DFT results

Q: What does r²SCAN+rVV10 give for InNaGeSiAs4 (I-4, No. 82)?
A: The density is 4.47 g/cm³, the energy above competing phases is 115 meV/atom and the cohesive energy is 3.27 eV/atom.

Task: estimate the r²SCAN+rVV10 result for IrSiS (P21/c).
Answer: density 8.83 g/cm³, energy above competing phases -35 meV/atom and cohesive energy 5.89 eV/atom

Task: estimate the DFT-r2SCAN result for Ti3AlN2 MAX phase.
Answer: density 4.64 g/cm³, energy above competing phases 15 meV/atom, cohesive energy 6.04 eV/atom and states at Fermi level 0.50 per eV per atom

Task: estimate the r²SCAN+rVV10 result for ordered GeSe0.75S0.25 (R3m, No. 160).
Answer: density 5.20 g/cm³, energy above competing phases 69 meV/atom and cohesive energy 3.62 eV/atom

Q: What does DFT-PBEsol give for Ga2NbTi8SbH3 (P4/mmm, No. 123)?
A: The density is 6.17 g/cm³, the energy above competing phases is 41 meV/atom and the states at Fermi level is 0.98 per eV per atom.

Q: What does DFT-r2SCAN give for Ru2BeSi (ruthenium beryllium silicide) (Fm-3m, No. 225)?
A: The density is 8.63 g/cm³, the energy above competing phases is -17 meV/atom, the cohesive energy is 5.83 eV/atom and the states at Fermi level is 0.63 per eV per atom.

Task: estimate the r²SCAN+U+rVV10 result for TaVO5 (tantalum vanadium oxide) (Cc, No. 9).
Answer: density 6.71 g/cm³ and energy above competing phases 34 meV/atom

Q: What does DFT-r2SCAN give for Mo2Si (molybdenum silicide) (I4/mcm, No. 140)?
A: The density is 8.42 g/cm³, the energy above competing phases is 57 meV/atom and the states at Fermi level is 0.73 per eV per atom.